Computed values

We ran PET-OMat-S (machine-learned potential) on Bi2MnO6 in P-31m (remark: not the ground state) and found that its V/N is 14.0 Å3/atom.
When AlZnAgTi in Pmmm is calculated with PET-OMat-S (machine-learned potential), the E_form is -0.19 eV per atom.